Simulation summary

rev-vdW-DF2//r²SCAN+rVV10 gives the reaction Ga(C2H5)3(g) → Ga(C2H5)2* + C2H5* (dissociative adsorption) at the two atoms of one dimer (bare As and bare As) on clean AlAs(001) with the c(4×4)β reconstruction (the dimer is the middle one of its block, 1.28 nm² cell) (remark: r2SCAN+rVV10 missed its lab check on barriers; other bonds change too) an Ea,rev of 0.56 eV.
r2SCAN predicts that an In atom (bonded to 5 O; 2.97 Å from the defect) at an O vacancy holding one H (charge +1; as H on metal; the missing O was bonded to 2 In and 2 Zn; nearest metals Zn at 1.8 Å, Zn at 2.0 Å, In at 2.1 Å, In at 3.0 Å and In at 3.7 Å) in amorphous In-Zn-O with In:Zn = 2:1 (remark: not checked against measurements; a learned potential made the glass; includes a lasting rearrangement of the glass; without the cell's charged background, about 0.2 eV higher per unit of positive charge; with the core hole its sign may differ) has an initial-state ΔBE(In 1s) vs. the In mean in the defect-free film of 0.44 eV and a defect-induced initial-state shift in the In 1s binding energy of the same atom of 0.37 eV.
r²SCAN with semicore states predicts that an In atom (bonded to 6 O at 2.08 to 2.41 Å) in amorphous In-Zn-O with In:Zn = 5:1 (defect-free, quenched sample 4) (remark: such values missed their lab check, which had only other elements; a learned potential made the glass; the sign means little, as η is near 1) has a QCC C_Q for In-115 of 230 MHz.
r²SCAN+rVV10 predicts that anatase TiO2 with 3 Ti replaced by B plus 1 B interstitial per 12 f.u. (lowest arrangement found, stress-free, space group P1, the ideal anatase cell's axes a ≤ b) (remark: not checked against measurements) has an a-axis lattice constant of 3.747 Å, a length of lattice vector b of 3.790 Å, a unit cell parameter c of 9.744 Å, a formula unit volume Vfu of 34.58 Å3 and a largest deviation of α, β or γ from 90° of 1.5 °.